Simulation summary

Crystal; Symmetry; System; Method; Remark; Result
antiparallel bilayer of WSi2N4 on MoSi2N4 sliding from AbBcBbA BaAcAaB to AbBcBbA CbBaBbC stacking; -; site letters run upward, cations lowercase and anions uppercase, layers constrained to equal in-plane lattice constants; r2SCAN+rVV10; not checked against measurements; "sliding barrier (out of AbBcBbA BaAcAaB stacking) 40.68 meV per unit cell; sliding barrier per area (out of AbBcBbA BaAcAaB stacking) 5.612 meV/Å²; sliding barrier (out of AbBcBbA CbBaBbC stacking) 0.72 meV per unit cell; peak interlayer shear stress (out of AbBcBbA BaAcAaB stacking) 1181 MPa"
monoclinic HfO2; P2_1/c; Y-on-Hf substitution, overall spin moment 1 μB when the defect charge is 0, 0 μB when it is -1; DD-r2SCAN; "the same atoms are lower as another defect; such values missed their lab check"; "effective phonon energy ħΩ in charge state 0, along the 0/-1 configuration coordinate 25 meV; structural relaxation energy of the q = -1 state from the atomic positions of the q = 0 state 1.38 eV; Huang–Rhys factor S for relaxation in charge state -1 from the geometry of charge state 0 43; effective phonon energy ħΩ in charge state -1, along the 0/-1 configuration coordinate 28 meV; emission bandwidth at 0 K for electron capture by a center of charge 0 0.54 eV"
o-Hf0.5Zr0.5O2(100)/a-SiO2 heterostructure; -; "O atom (bonded to 2 Zr at 2.06 to 2.23 Å and 2 Hf at 2.26 to 2.35 Å; 2.2 Å from the defect's centre; 2.4 Å into the orthorhombic Hf0.5Zr0.5O2 from the interface) at an O vacancy (charge +1; spin moment 1 μB; 3.0 Å into the orthorhombic Hf0.5Zr0.5O2 from the interface) in a stack"; r2SCAN ΔSCF on HSE06 geometries; "atoms' shifts narrowly missed their lab check; one small model of the interface; the alloy is an ordered stand-in; the mean of any spin-split line"; ΔEB(O 1s) relative to the same atom in the defect-free system 0.17 eV
amorphous TiO2 with 4.1 OH/nm²; -; "reaction O-H* + Ru(tmm)(CO)3 → O-Ru(CO)3(tmm·H)* (Ru(tmm)(CO)3 = tricarbonyl(trimethylenemethane)ruthenium) at a full inhibitor layer of butanethiol (bound by BuSH + OH* → C4H9S* + H2O; 2.7 per nm²), slab cell with a surface area of 1.46 nm²"; r2SCAN+rVV10; "not checked against measurements; a surface atom is drawn up, over an unknown barrier; one patch of a glass that a learned potential made"; adsorbed-product state energy with respect to the isolated reactants -0.36 eV
isolated neutral N–W atom pair; -; lowest state identified, atoms colliding head-on, vs. initial relative kinetic energy; scalar-relativistic CCSD(T); "not checked against measurements; less sure, as one determinant describes the pair poorly"; distance of closest approach at 300 eV 0.660 Å
free-standing Hf0.5Zr0.5O2 slab (parent phase: monoclinic P21/c, orientation: (-101), cation layers: 8); -; clean slab, biaxial strain ε = +1.5%, Hf planes alternating with Zr planes; r2SCAN+rVV10; not checked against measurements; "avg. bond length (cation layer no. 1 from the surface, top/bottom avg.) 2.042 Å; avg. bond length (cation layer no. 2 from the surface, top/bottom avg.) 2.141 Å; avg. bond length (cation layer no. 3 from the surface, top/bottom avg.) 2.170 Å; avg. bond length (cation layer no. 4 from the surface, top/bottom avg.) 2.141 Å"
interstitial H in amorphous In-Ga oxide (In:Ga = 1:1); -; 180-atom sample no. 3; HSE06 + transition-state theory with r2SCAN prefactors; "a learned potential made the glass; the activation energy is too high, to judge by measurements"; "base-10 logarithm of the defect diffusivity in cm²/s at 100 °C in the +1 charge state -20.2; base-10 logarithm of the defect diffusivity in cm²/s at 200 °C in the +1 charge state -16.0; base-10 logarithm of the defect diffusivity in cm²/s at 300 °C in the +1 charge state -13.3; base-10 logarithm of the defect diffusivity in cm²/s at 400 °C in the +1 charge state -11.5"
HfSiO4; I4_1/amd; H at an interstitial site, charge 0, spin 1/2, about C2 symmetry, nucleus: Hf with 8 O at 2.11 to 2.29 Å, 2.87 Å from the atom with the most spin, mean of 2 alike; PBEsol on HSE06 geometries; this charge is never the stable one; net spin within the atom's Voronoi cell -0.001 electrons